DFT results

With DFT (PBEsol), we obtain for WMo2Cr (space group P4mm) a density of states within about 0.4 eV of the Fermi level of 0.660 states/eV per atom.
Calculations on titanium monoselenide (TiSe) (space group Pm$\bar{3}$m) with DFT (PBEsol) yield a density of states within about 0.4 eV of the Fermi level of 0.732 states/eV per atom.
With HSEsol, we obtain for Sc$_4$Au$_6$CuPd (space group I4mm) a density of states within about 0.4 eV of the Fermi level of 0.307 states/eV per atom.
Calculations on NiWSe4 (space group P2/c) with DFT (r2SCAN) yield a density of states within about 0.4 eV of the Fermi level of 0.625 states/eV per atom.